Simulation summary

Calculations on Si at the Σ3 (112)[1-10] symmetric tilt grain boundary in bcc Mo (one solute atom per 0.73 nm²) with r2SCAN meta-GGA (remark: only its sign was checked against measurements) yield a Rice-Wang ΔW$_{sep}$ per solute, most favorable free-surface site on either side of the fracture (< 0 embrittling) of -1.25 eV and a W$_{sep}$(segregated) − W$_{sep}$(clean), solute at the lowest-energy site on either fracture surface of -0.27 J/m².